First-principles data

Within ωB97M-V without VV10//ωB97X-D3(BJ), gaseous InCpMe2 (name: (cyclopentadienyl)dimethylindium) (remark: not checked against measurements) is found to have a mean static electronic polarizability of 17.9 Å³.

gaseous [ZnF2]2 (name: zinc difluoride dimer) was studied in ωB97M-V without VV10//ωB97X-D3(BJ) (remark: not checked against measurements), where its mean static electronic polarizability equals 5.99 Å³.

Within ωB97M-V without VV10//ωB97X-D3(BJ), gaseous MoO2(OEt) (name: ethoxodioxomolybdenum) (remark: not checked against measurements) is found to have a mean static electronic polarizability of 11.1 Å³.

gaseous Nb(OEt)4 (name: tetraethoxoniobium) was studied in ωB97M-V without VV10//ωB97X-D3(BJ) (remark: not checked against measurements), where its mean static electronic polarizability equals 24.2 Å³.

Within ωB97M-V without VV10//ωB97X-D3(BJ), gaseous CF3SH (name: trifluoromethanethiol) (remark: not checked against measurements) is found to have a mean static electronic polarizability of 5.65 Å³.

Within ωB97M-V without VV10//ωB97X-D3(BJ), gaseous Ni(allyl)2 (name: bis(allyl)nickel) (remark: not checked against measurements) is found to have a mean static electronic polarizability of 14.8 Å³.

Within ωB97M-V without VV10//ωB97X-D3(BJ), gaseous TiCl(NH3) (name: amminechlorotitanium) (remark: not checked against measurements; a ground state's spin is unsure) is found to have a mean static electronic polarizability of 15.9 Å³.

Within ωB97M-V without VV10//ωB97X-D3(BJ), gaseous CH2Cl (name: chloromethyl radical) (remark: not checked against measurements) is found to have a mean static electronic polarizability of 4.31 Å³.

Within ωB97M-V without VV10//ωB97X-D3(BJ), gaseous Nb(SH)3 (name: tris(sulfanyl)niobium) (remark: not checked against measurements) is found to have a mean static electronic polarizability of 17.2 Å³.

Within ωB97M-V without VV10//ωB97X-D3(BJ), gaseous NbO(OMe)3 (name: trimethoxooxoniobium) (remark: not checked against measurements) is found to have a mean static electronic polarizability of 14.3 Å³.

Within ωB97M-V without VV10//ωB97X-D3(BJ), gaseous ZnMe2(thf) (name: dimethyl(tetrahydrofuran)zinc) (remark: not checked against measurements) is found to have a mean static electronic polarizability of 15.4 Å³.

gaseous MoCp(CO)2(NO) (name: dicarbonyl(cyclopentadienyl)(nitrosyl)molybdenum) was studied in ωB97M-V without VV10//ωB97X-D3(BJ) (remark: not checked against measurements), where its mean static electronic polarizability equals 20.5 Å³.

Within ωB97M-V without VV10//ωB97X-D3(BJ), gaseous Si(OH)(OMe)3 (name: hydroxytrimethoxysilane) (remark: not checked against measurements) is found to have a mean static electronic polarizability of 11.3 Å³.

Within ωB97M-V without VV10//ωB97X-D3(BJ), gaseous GeF2(OH)2 (name: difluorodihydroxygermane) (remark: not checked against measurements) is found to have a mean static electronic polarizability of 5.36 Å³.

gaseous SnCl2(C2H4) (name: dichloro(ethylene)tin) was studied in ωB97M-V without VV10//ωB97X-D3(BJ) (remark: not checked against measurements), where its mean static electronic polarizability equals 14.6 Å³.

gaseous IrH2F2 (name: difluorodihydridoiridium) was studied in ωB97M-V without VV10//ωB97X-D3(BJ) (remark: not checked against measurements), where its mean static electronic polarizability equals 5.65 Å³.

Within ωB97M-V without VV10//ωB97X-D3(BJ), gaseous Mg(iPr)Cl (name: chloro(isopropyl)magnesium) (remark: not checked against measurements) is found to have a mean static electronic polarizability of 11.8 Å³.

Within ωB97M-V without VV10//ωB97X-D3(BJ), gaseous HfF3(NMe2) (name: (dimethylamido)trifluorohafnium) (remark: not checked against measurements) is found to have a mean static electronic polarizability of 10.5 Å³.

gaseous ReO3H (name: hydridotrioxorhenium) was studied in ωB97M-V without VV10//ωB97X-D3(BJ) (remark: not checked against measurements), where its mean static electronic polarizability equals 6.79 Å³.

Within ωB97M-V without VV10//ωB97X-D3(BJ), gaseous RuCp (name: (cyclopentadienyl)ruthenium) (remark: not checked against measurements) is found to have a mean static electronic polarizability of 13.5 Å³.

gaseous CuS (name: copper monosulfide) was studied in ωB97M-V without VV10//ωB97X-D3(BJ) (remark: not checked against measurements), where its mean static electronic polarizability equals 7.26 Å³.

Within ωB97M-V without VV10//ωB97X-D3(BJ), gaseous MgH(OMe) (name: hydrido(methoxo)magnesium) (remark: not checked against measurements) is found to have a mean static electronic polarizability of 6.75 Å³.

Within ωB97M-V without VV10//ωB97X-D3(BJ), gaseous AlCl3(thf) (name: trichloro(tetrahydrofuran)aluminium) (remark: not checked against measurements) is found to have a mean static electronic polarizability of 16.7 Å³.

gaseous YCl3(OMe2) (name: trichloro(dimethyl ether)yttrium) was studied in ωB97M-V without VV10//ωB97X-D3(BJ) (remark: not checked against measurements), where its mean static electronic polarizability equals 16.3 Å³.

gaseous InMe2(NMe2) (name: (dimethylamido)dimethylindium) was studied in ωB97M-V without VV10//ωB97X-D3(BJ) (remark: not checked against measurements), where its mean static electronic polarizability equals 15.0 Å³.

gaseous CrO(OH) (name: hydroxooxochromium) was studied in ωB97M-V without VV10//ωB97X-D3(BJ) (remark: not checked against measurements), where its mean static electronic polarizability equals 6.24 Å³.

gaseous TiH2 (name: titanium dihydride) was studied in ωB97M-V without VV10//ωB97X-D3(BJ) (remark: not checked against measurements), where its mean static electronic polarizability equals 8.72 Å³.

gaseous NbF5(CO) (name: carbonylpentafluoroniobium) was studied in ωB97M-V without VV10//ωB97X-D3(BJ) (remark: not checked against measurements), where its mean static electronic polarizability equals 8.03 Å³.

Within ωB97M-V without VV10//ωB97X-D3(BJ), gaseous B(CF3) (name: (trifluoromethyl)boron) (remark: not checked against measurements) is found to have a mean static electronic polarizability of 5.25 Å³.

gaseous Hf(NH2)4 (name: tetraamidohafnium) was studied in ωB97M-V without VV10//ωB97X-D3(BJ) (remark: not checked against measurements), where its mean static electronic polarizability equals 11.9 Å³.

Within ωB97M-V without VV10//ωB97X-D3(BJ), gaseous GaH2 (name: gallium dihydride) (remark: not checked against measurements) is found to have a mean static electronic polarizability of 5.87 Å³.

gaseous RhF(NH2) (name: amidofluororhodium) was studied in ωB97M-V without VV10//ωB97X-D3(BJ) (remark: not checked against measurements; a ground state's spin is unsure), where its mean static electronic polarizability equals 7.02 Å³.